Calculations on Al5WO9 (P-3, no. 147) (partner: Ni(111)) with r2SCAN+rVV10 yield a work of adhesion to Ni(111) (r2SCAN+rVV10) of 1.66 J m-2.